bare (100) face of TiN, reaction hexyne → C6H10* (in which its C bonds to the surface's N; hexyne = 3-hexyne), surface cell area 1.16 nm² / r2SCAN+rVV10 / final-state (FS) bond length of the new C–N bond: 1.46 Å
non-crystalline Si3N4 with 4.3 surface NH2 and 4.3 surface NH per square nanometer, reaction NH2* + benzaldehyde → N=C7H6* + H2O, surface cell area 1.16 nm² / r2SCAN+rVV10 (remark: its edge-sharing tetrahedra may be unusually reactive; one patch of a glass that a learned potential made; the slab has a lower form) / final-state (FS) bond length of the new C–N bond: 1.27 Å